Calculated properties

## gas-phase reaction Nb((CH3)3CN)(N(CH3)2)3 → Nb(CH3C(CH3)N)(N(CH3)2)3 + CH3
a collision-limit estimate on r²SCAN-D4//PBE0-D3(BJ) with Lindemann falloff results
remark: not checked against measurements
log10 of an upper bound on the rate constant in s⁻¹ (300 °C, in 100 Pa of N2): -2.6